Calculations on a Ga atom (bonded to 4 O; 2.88 Å from the defect) at interstitial H (charge +1; as a hydroxyl; nearest metals Ga at 2.3 Å, Ga at 2.4 Å, Ga at 2.4 Å, Ga at 2.5 Å and Ga at 2.9 Å) in Ga2O3 in the amorphous phase with LAK on r2SCAN geometries (remark: such values missed their lab check; a learned potential made the glass) yield a ⁷¹Ga C_Q of 18.3 MHz.

Calculations on a Ga atom (bonded to 4 O; 3.91 Å from the defect) at interstitial H (charge -1; as H on metal; nearest metals Zn at 1.6 Å, In at 2.4 Å, Ga at 2.9 Å, In at 3.0 Å and In at 3.0 Å) in amorphous indium gallium zinc oxide with an atomic ratio of In:Ga:Zn = 4:1:1 with HSE06 on r2SCAN geometries (remark: such values missed their lab check; a learned potential made the glass; usually not the lowest form at this charge) yield a ⁷¹Ga C_Q of -17.2 MHz.